DFT results

barrier-top configuration for Si diffusion into stepped Mo(321), 1.8 Si·nm⁻², surface ⇄ 2.15–4.3 Å subsurface, most stable sites; rev-vdW-DF2 (remark: a whole plane shifted sideways, so it may depend on the slab's size; the saddle leads to a state with a displaced host atom); maximum host-atom displacement 0.68 Å; elastic strain energy stored in the host lattice 4.86 eV
carbon at an interstitial site near the interface of nitrided SiO2 with the polar basal faces of 4H-SiC, 5.5 Å into the amorphous SiO2 from interface 1, the Si face, (0001), of 4H-SiC against nitrided SiO2, bonded to 1 O + 1 Si at charge +2, bonded to 1 O + 2 Si at charge -1; HSE06 (remark: one site in one model; a metastable level; includes a wider rearrangement of the stack; this method missed its lab check); ε(+2/+1) − E_VBM, 4H-SiC 0.86 eV; (+2/+1) level below E_C of 4H-SiC 2.27 eV; (+2/+1) charge transition level above the VBM of amorphous SiO2 3.37 eV; E_C − E_t (+2/+1, a-SiO2) 4.10 eV; ε(+1/0) − E_VBM, 4H-SiC 0.14 eV; (+1/0) level below E_C of 4H-SiC 3.00 eV
hydroxylated α-Al2O3(0001) termination with 15.3 μ-OH/nm², surface O atom (bonded to 2 Al, and to V of the adsorbate; accepting an H bond from O; 0.1 Å above the adsorbate-free surface's top heavy atom) beside the adsorbed product of the step O-H* + VO(OiPr)3 → O-VO(OiPr)2* + iPrOH, surface concentration Γ = 0.73 nm⁻²; r2SCAN on r2SCAN+rVV10 geometries (remark: the product may have lower forms); ground-state q_Bader(O) -1.26 e; final-state Bader charge of O, including the core-hole charge -0.80 e
a-In–Ga–Zn–O with cation ratio In:Ga:Zn = 2:1:3, O atom (bonded to 2 In, 1 Ga and 1 Zn; 2.88 Å from the defect) at interstitial H (charge -1; as H on metal; nearest metals Ga at 1.6 Å, In at 2.1 Å, In at 2.9 Å, Zn at 3.4 Å and Ga at 3.7 Å); r2SCAN (remark: not checked against measurements; a learned potential made the glass; usually not the lowest form at this charge; includes a lasting rearrangement of the glass; without the cell's charged background, about 0.2 eV higher per unit of positive charge; with the core hole its sign may differ); ΔE_B(O 1s, initial state) with respect to the pristine-film O average 0.50 eV; initial-state contribution to the O 1s binding energy shift, referenced to the same atom with no defect present 0.10 eV
C2H6* dissociation to 2 CH3* on the Al/Ru termination of RuAl(110); RPBE//rev-vdW-DF2 (remark: not checked against measurements); energy of reaction with all species adsorbed separately 0.56 eV
amorphous In-Ga oxide (In:Ga = 2:1), Ga atom (bonded to 4 O; to 5 O without the defect; 3.04 Å from the defect) at interstitial H (charge +1; as a hydroxyl; nearest metals In at 2.3 Å, In at 2.6 Å, In at 2.7 Å, In at 2.7 Å and Ga at 3.0 Å); HSE06 on r2SCAN geometries (remark: such values missed their lab check; a learned potential made the glass); C_Q(⁷¹Ga) 19.9 MHz
O vacancy near the interface of ZrO2/SiO2 on Si(001), interface 3, second contact of SiO2 with ZrO2, 0.8 Å into a-SiO2, Si/Zr coordination 1/2; TASK (remark: one site in one model; a nearby site is lower; a lower state of another sort isn't counted; the same calculation in HSE06 missed its lab check); spacing of the (q/q−1) and (q+1/q) charge transition levels, U_eff = ε(q/q−1) − ε(q+1/q), at q = 0 0.94 eV
SiO2(101) (α-cristobalite, single SiOH: 4.9 nm⁻²), O atom (in C4H10GaO3; bonded to C and O) of the adsorbed product of the step O-GaEt2* + O3 → O-GaEt(CH2CH2-OOOH)* (earlier: GaEt3 binds at O-H and loses Et as C2H6), surface concentration Γ = 0.61 nm⁻²; r2SCAN ΔSCF on r2SCAN+rVV10 geometries (remark: not checked against measurements; the product may have lower forms; less sure, as electrons probably drifted into a level that the hole pulls down); O 1s core-level shift with respect to O bound to another O in gaseous O3 -2.96 eV; final-state term of the O 1s CLS (ref. O bound to O in gas-phase O3) -1.70 eV
unsaturated bond on a Ge atom bonded to three other Ge atoms, close to the interface of GeO2 on Ge(001), 1.5 Å into the Ge from interface 2, total charge 0, reaction: Ge-H + H2O → Ge-OH + H2; r2SCAN+rVV10 (remark: one path at one site in one model; not checked against measurements); initial-state energy relative to the isolated neutral passivated site and gas-phase H2O -0.41 eV; transition-state energy E_TS referenced to the isolated neutral passivated dangling bond and H2O(g) 1.43 eV
perovskite SrTiO3 with 1 Ba for Sr and 1 Zr for Ti in 8 formula units, one quasi-random cell, stress-free, space group R3, pseudocubic axes a ≤ b ≤ c; r2SCAN+rVV10 (remark: this method missed its lab check; the cell is polar, so this may be a frozen ferroelectric's response; omits the quantum motion that keeps real SrTiO3 non-polar); soft-mode frequency along the a axis 137 1/cm; soft-mode frequency ω_s in the b direction 137 1/cm; soft phonon frequency for polarization along c 137 1/cm; relative weight of the soft mode in the phonon part of the permittivity (E ∥ a) 0.26; soft-mode share of the b-axis lattice permittivity 0.26; proportion of the ionic dielectric response along c arising from the soft phonon 0.26
hexagonal lanthanum sesquioxide (P-3m1), O-site C (CO), net spin moment: 2 μB for charge +2, 1 μB for charge +1; HISS + one-dimensional multiphonon theory with HSE06 coupling (remark: one charge is never the lowest (negative U); other routes probably dominate; such values missed their lab check badly, and real capture can be far faster); electron capture cross section by direct multiphonon emission at 300 K for the defect in charge state +2 1.7e-17 cm²
wurtzite aluminium nitride, Al-site Be paired with a N-site vacancy (BeAl–VN), net spin moment: 1 μB for charge +1, 0 μB for charge 0; r2SCAN; generalized coordinate change ΔQ, charge states +1/0 2.23 amu^½ Å; maximum displacement of any atom between the q = +1 and q = 0 geometries 0.31 Å